Computed values

alpha-Al$_2$O$_3$, S$_{i}$ diffusion, path: the lowest for long-range travel, charge +2 | r2SCAN (remark: not checked against measurements) | migration barrier 2.30 eV
ZrAl (Cmcm), vacant aluminum site | RPBE (remark: the same calculation in r2SCAN missed its lab check on diffusion in compounds; a lower path may exist) | migration barrier (along b) 4.49 eV | activation energy of diffusion, formation plus migration (along b, stoichiometric crystal at 300 °C) 6.48 eV
missing vanadium atom on the C40 VSi$_2$(0001) surface terminated by a mixed silicon–vanadium layer, unreconstructed | RPBE (remark: the same calculation in r2SCAN missed its lab check on pure metals' adatoms; a lower path may exist; uses lower magnetic states in which it wasn't relaxed; this ideal face wouldn't be stable in equilibrium; the path runs obliquely to this direction) | migration barrier (along the slower of two perpendicular surface axes) 2.21 eV | migration barrier (along the faster of two perpendicular surface axes) 2.21 eV
diffusion of the Si vacancy along the (011) twin boundary in MnP-type NiSi | r2SCAN (remark: not checked against measurements) | migration barrier (along [100]) 0.94 eV | migration barrier (along [01-1]) 1.15 eV | migration barrier in the easiest direction minus the bulk's -0.03 eV | migration barrier in the easiest direction minus the bulk's, plus the segregation energy -0.29 eV
Ge, Zr$_{i}$ diffusion, path: the lowest for long-range travel, charge +2 | HSE06 | migration barrier 1.65 eV
CuAl$_2$ (I4/mcm), tantalum diffusion by exchange with a vacancy, on the Al sublattice, in a pair with one Al vacancy | RPBE on r²SCAN geometries (remark: not checked against measurements; activation energies built on it missed their lab check) | migration barrier (within the (110) plane) 1.34 eV | upper bound on the migration barrier (in all three dimensions) 2.76 eV | top of the highest hop in which the guest moves (above the lowest guest-vacancy pair) 1.34 eV
W (Im-3m), aluminum diffusion by exchange with a vacancy, on the W sublattice, in a pair with one W vacancy | r2SCAN (remark: not checked against measurements) | migration barrier (in all three dimensions) 2.12 eV | top of the highest hop in which the guest moves (above the lowest guest-vacancy pair) 0.69 eV | solute-vacancy binding energy (positive if they attract) 0.24 eV
Pt$_2$Si (I4/mmm), V_PtV_Si | r2SCAN (remark: this method missed its lab check on diffusion in compounds) | migration barrier (in the basal plane) 1.02 eV | activation energy of diffusion, formation plus migration (in the basal plane, stoichiometric crystal at 300 °C) 3.34 eV | migration barrier counted from the lowest metastable state on its path (in the basal plane) 0.78 eV
Ta$_2$C (P-3m1), Ag$_{i}$ diffusion | r2SCAN (remark: not checked against measurements; a lower, disordered structure isn't counted) | migration barrier (within the (001) plane) 2.74 eV | upper bound on the migration barrier (in all three dimensions) 3.49 eV | solution energy at the highest saddle (against bulk Ag) 11.21 eV
AuAl (P2$_1$/m), V_AuV_Al, β = 92° | PBEsol (remark: the same calculation in r2SCAN missed its lab check on diffusion in compounds; a lower path may exist) | migration barrier (across (100)) 0.92 eV | activation energy of diffusion, formation plus migration (across (100), stoichiometric crystal at 300 °C) 2.52 eV | migration barrier (along b) 0.36 eV | activation energy of diffusion, formation plus migration (along b, stoichiometric crystal at 300 °C) 1.97 eV | migration barrier (across (001)) 0.83 eV | activation energy of diffusion, formation plus migration (across (001), stoichiometric crystal at 300 °C) 2.44 eV
vacant surface lattice site on (311)-oriented fcc Ir, larger simulation cell, 165 sites, ideal bulk termination | r2SCAN (remark: this method missed its lab check on pure metals' adatoms) | migration barrier (along [0-11]) 1.60 eV | migration barrier (across [0-11]) 1.75 eV
baddeleyite-type HfO$_2$, Ta$_{i}$ diffusion, path: the lowest for long-range travel along one line, charge +2 | HSE06 (remark: not checked against measurements) | migration barrier 2.77 eV
IrO$_2$ (P4$_2$/mnm), Al$_{i}$ diffusion | optB86b-vdW on r²SCAN geometries (remark: not checked against measurements) | migration barrier (along [001]) 0.42 eV | migration barrier (in all three dimensions) 1.78 eV | solution energy at the highest saddle (against bulk Al) -0.46 eV
C54 TiSi2 (Fddd), Cr migration by the vacancy mechanism, path: the lowest for long-range travel along one line, on Ti's site, paired with a vacancy of Ti | PBEsol (remark: not checked against measurements) | migration barrier 4.01 eV
rutile GeO$_2$ (P4$_2$/mnm), Na$_{i}$ diffusion, path: the lowest for long-range travel along one line, charge +1 | HSE06 (remark: not checked against measurements) | migration barrier 0.23 eV | migration volume (positive if pressure raises the barrier) 0.8 Å³ | slope of the migration barrier with tensile biaxial strain in the (001) plane -38 meV/% | slope of the migration barrier with tensile strain under uniaxial stress along [100] -11 meV/%
the Si adatom on Si/Ti-terminated FeB-type TiSi(010), ideal cut | r2SCAN (remark: this method missed its lab check on pure metals' adatoms; this ideal face wouldn't be stable in equilibrium) | migration barrier (along [001]) 1.87 eV | migration barrier (across [001]) 0.63 eV
ZrN (Fm-3m), ruthenium diffusion by exchange with a vacancy, on the N sublattice, in a pair with one N vacancy | PBEsol on r²SCAN geometries (remark: not checked against measurements; activation energies built on it missed their lab check) | migration barrier (in all three dimensions) 3.08 eV | top of the highest hop in which the guest moves (above the lowest guest-vacancy pair) 1.77 eV
Ti$_2$AlN (P6$_3$/mmc), Si$_{i}$ diffusion | optB86b-vdW on r²SCAN geometries (remark: not checked against measurements) | migration barrier (within the (001) plane) 0.35 eV | upper bound on the migration barrier (in all three dimensions) 6.81 eV | solution energy at the highest saddle (against bulk Si) 1.73 eV
RhAl (Pm-3m), rhodium interstitial | PBEsol (remark: the same calculation in r2SCAN missed its lab check on diffusion in compounds) | migration barrier 0.42 eV | activation energy of diffusion, formation plus migration (stoichiometric crystal at 300 °C) 7.59 eV
TaSi$_2$ (P6$_2$22), cobalt diffusion by exchange with a vacancy, on the Si sublattice, in a pair with one Si vacancy | PBEsol on r²SCAN geometries (remark: not checked against measurements; activation energies built on it missed their lab check) | migration barrier (along [001]) 0.96 eV | upper bound on the migration barrier (in all three dimensions) 1.09 eV | top of the highest hop in which the guest moves (above the lowest guest-vacancy pair) 0.96 eV
the Al adatom on Al-terminated D022 Al3Ti(101), ideal cut, lowest-energy termination | RPBE (remark: the same calculation in r2SCAN missed its lab check on pure metals' adatoms; uses lower magnetic states in which it wasn't relaxed) | migration barrier (along [010]) 0.32 eV | activation energy of diffusion, formation plus migration (along [010], stoichiometric crystal at 300 °C) 0.93 eV | migration barrier (across [010]) 0.32 eV | activation energy of diffusion, formation plus migration (across [010], stoichiometric crystal at 300 °C) 0.93 eV
TaC (Fm-3m), gold diffusion by exchange with a vacancy, on the C sublattice, in a pair with one C vacancy | PBEsol on r²SCAN geometries (remark: not checked against measurements; activation energies built on it missed their lab check) | migration barrier (in all three dimensions) 3.52 eV | top of the highest hop in which the guest moves (above the lowest guest-vacancy pair) 3.38 eV
bixbyite In$_2$O$_3$, Mg$_{i}$ diffusion, path: the lowest for long-range travel, charge +2 | r2SCAN (remark: not checked against measurements) | migration barrier 1.12 eV | migration volume (positive if pressure raises the barrier) 6.5 Å³ | slope of the migration barrier with tensile biaxial strain in the (001) plane (minimum over orientations) -119 meV/% | slope of the migration barrier with tensile biaxial strain in the (001) plane (maximum over orientations) -25 meV/% | slope of the migration barrier with tensile strain under uniaxial stress along [110] (minimum over orientations) -92 meV/% | slope of the migration barrier with tensile strain under uniaxial stress along [110] (maximum over orientations) 55 meV/%
diffusion of the Si vacancy along the coincidence interface of tetragonal MoSi2(110) with bcc Ta(110), coincidence lattice with 3:7 surface cells, θ = 24.7°, ε(Ta) = 1.4%, -3.1% | r2SCAN (remark: this method missed its lab check; an idealized interface) | migration barrier (along [-111]) 0.76 eV | migration barrier (in the plane, perpendicular to [-111]) 0.76 eV | migration barrier in the easiest direction minus the bulk's 0.18 eV | migration barrier in the easiest direction minus the bulk's, plus the segregation energy -0.53 eV
Ni vacancy on the Al-terminated (100) surface of CsCl-type NiAl, most stable bulk-truncated termination | RPBE (remark: the same calculation in r2SCAN missed its lab check on pure metals' adatoms; this ideal face wouldn't be stable in equilibrium) | migration barrier 0.81 eV | activation energy of diffusion, formation plus migration (stoichiometric crystal at 300 °C) 1.14 eV
diffusion of the Al vacancy along the metastable form of the coincidence interface of Al-terminated θ-CuAl2(001) with Ta-terminated WC-type TaN(0001), 3:15 surface unit cells, twist angle 15°, in-plane strain in TaN of 0.1% and -3.7% | PBEsol (remark: the same calculation in r2SCAN missed its lab check; an idealized interface; may depend on the cell's width; the clean interface may be only metastable) | migration barrier (along [010]) 0.99 eV | migration barrier (along [-100]) 0.99 eV | migration barrier in the easiest direction minus the bulk's 0.47 eV | migration barrier in the easiest direction minus the bulk's, plus the segregation energy -0.71 eV
TiN (Fm-3m), Pt$_{i}$ diffusion | RPBE on r²SCAN geometries (remark: not checked against measurements) | migration barrier (in all three dimensions) 0.63 eV | solution energy at the highest saddle (against bulk Pt) 10.84 eV | energy of the true interstitial above the lowest form, where it takes a host atom's site 0.29 eV | migration barrier as a true interstitial, never resting on a host atom's site 0.33 eV
CoSi$_2$ (Fm-3m), Li$_{i}$ diffusion | optB86b-vdW on r²SCAN geometries (remark: not checked against measurements) | migration barrier (in all three dimensions) 2.53 eV | solution energy at the highest saddle (against bulk Li) 2.35 eV
diffusion of the W vacancy in bulk tetragonal WSi2 | RPBE (remark: the same calculation in r2SCAN missed its lab check) | migration barrier 5.74 eV
LiAl (Fd-3m), lithium interstitial | r2SCAN (remark: this method missed its lab check on diffusion in compounds) | migration barrier 0.14 eV
Ti (P6$_3$/mmc), silicon diffusion by exchange with a vacancy, on the Ti sublattice, in a pair with one Ti vacancy | r2SCAN (remark: not checked against measurements) | migration barrier (within the (001) plane) 1.18 eV | upper bound on the migration barrier (in all three dimensions) 1.56 eV | top of the highest hop in which the guest moves (above the lowest guest-vacancy pair) 1.18 eV | solute-vacancy binding energy (positive if they attract) 0.11 eV
Nb vacancy on Al-terminated D022 Al3Nb(110), most stable bulk-truncated termination | RPBE (remark: the same calculation in r2SCAN missed its lab check on pure metals' adatoms; a lower path may exist) | migration barrier (along [-110]) 4.15 eV | activation energy of diffusion, formation plus migration (along [-110], stoichiometric crystal at 300 °C) 6.29 eV | migration barrier (across [-110]) 4.15 eV | activation energy of diffusion, formation plus migration (across [-110], stoichiometric crystal at 300 °C) 6.29 eV